We ran MACE-MPA-0 (machine-learned potential) on neutral As on the Nb site (site 1 of 6) in TaNb3AsP3 (Cm, #8) (relative to the pure elements, supercell of 32 atoms) and found that its defect formation enthalpy ΔHf is 3.49 eV.
We ran GGA-PBEsol on a neutral Cd vacancy defect in MgCdZn2O4 (magnesium cadmium zinc oxide) (R3m, #160) (relative to the pure elements, supercell of 32 atoms) and found that its defect formation enthalpy ΔHf is 4.53 eV.
When neutral Sb on the P site (next to 4 In) in In4GaP3Sb2 (I-4m2, #119) (relative to the pure elements, supercell of 30 atoms) is calculated with r2SCAN+D3(BJ) (remark: doubtful: it includes the strain energy of another functional's geometry), the defect formation enthalpy ΔHf is 0.25 eV.
We ran GGA-PBEsol on a neutral Pd vacancy defect (next to 10 Au and 2 Pd) in Pd-Au compound Pd3Au7 (C2/m, #12) (30-atom cell, Au-rich growth conditions) and found that its defect formation enthalpy ΔHf is 0.77 eV.
We ran GGA-PBEsol on a neutral Mo vacancy defect in Mo-Pt-Pd compound MoPt6Pd (P4/mmm, #123) (relative to the pure elements, supercell of 32 atoms) (remark: doubtful) and found that its defect formation enthalpy ΔHf is 1.82 eV.
When a neutral Zr-on-Ca antisite in Ca6ZrSe8 (Fm-3m) (30-atom cell, from the pure elements) is calculated with PET-OMat-S+D3(BJ) (machine-learned potential), the defect formation enthalpy ΔHf is 2.19 eV.
When a neutral Y vacancy defect (next to 3 Se and 3 Te) in Y8PTe4Se3 (R-3m, #166) (relative to the pure elements, supercell of 32 atoms) is calculated with r2SCAN+SOC (remark: doubtful: it includes the strain energy of another functional's geometry), the defect formation enthalpy ΔHf is 0.82 eV.
We ran r²SCAN on a neutral P vacancy defect (site 4 of 6) in In4GaAlP6 (indium gallium aluminum phosphide) (P3m1, #156) (relative to the pure elements, supercell of 48 atoms) and found that its defect formation enthalpy ΔHf is 3.51 eV.
We ran LDA on a neutral Hf vacancy defect in Hf-Fe-Pt compound HfFe4Pt (F-43m, #216) (relative to the pure elements, supercell of 24 atoms) (remark: doubtful: it includes the strain energy of another functional's geometry) and found that its defect formation enthalpy ΔHf is 5.73 eV.
We ran GGA-PBEsol on a neutral C vacancy defect (next to 2 Hf and 4 Nb) in HfNb3C2N2 (Cm, #8) (relative to the pure elements, supercell of 32 atoms) and found that its defect formation enthalpy ΔHf is 1.15 eV.
When neutral vanadium on the Au site in Ag2AuVS4 (silver gold vanadium sulfide) (I-42m, #121) (relative to the pure elements, supercell of 32 atoms) is calculated with GGA-PBEsol, the defect formation enthalpy ΔHf is -0.92 eV.
When a neutral Si vacancy defect in Hf4SiC2 (P21/m, #11) (relative to the pure elements, supercell of 28 atoms) is calculated with r²SCAN, the defect formation enthalpy ΔHf is 2.78 eV.
When neutral Zn on the Ca site in Ca-Ir-Zn-Ga compound Ca2Ir4ZnGa3 (P-4m2, #115) (relative to the pure elements, supercell of 30 atoms) is calculated with LDA (remark: doubtful: it includes the strain energy of another functional's geometry), the defect formation enthalpy ΔHf is 3.14 eV.
When a neutral Ni vacancy (5-fold site) in La2Ni3Zn5 (P-4m2) (30-atom cell, from the pure elements) is calculated with PET-OMat-S (machine-learned potential), the defect formation enthalpy ΔHf is 0.79 eV.
When a neutral Hf vacancy defect (site 1 of 2) in TiHf2NbO8 (titanium hafnium niobium oxide) (P1, #1) (relative to the pure elements, supercell of 36 atoms) is calculated with GGA-PBEsol (remark: doubtful), the defect formation enthalpy ΔHf is 6.52 eV.
We ran LDA on neutral interstitial Ge in SnGe4O9 (C2, #5) (relative to the pure elements, supercell of 28 atoms) (remark: doubtful: it includes the strain energy of another functional's geometry) and found that its defect formation enthalpy ΔHf is 1.14 eV.